Computed values

When Zr on Hf's site next to interstitial Cu in monoclinic HfO2 (space group P21/c) (charge 0, spin 1/2, about C1 symmetry, nucleus: Cu with 3 O at 1.95 to 2.19 Å, 1 Zr at 2.55 Å and 3 Hf at 2.63 to 2.74 Å, part of the defect, 2.55 Å from the atom with the most spin) is calculated with DFT-HSE06 (remark: transition-metal guests' couplings missed their lab check; this charge is never the stable one), the principal value of A(⁶³Cu) closest to zero is 1768 MHz, the intermediate-magnitude principal value of the ⁶³Cu hyperfine tensor is 1817 MHz, the ⁶³Cu principal hyperfine coupling constant (largest in magnitude) is 1918 MHz and the core-polarization contribution to the isotropic hyperfine coupling constant of ⁶³Cu is 7.02 MHz.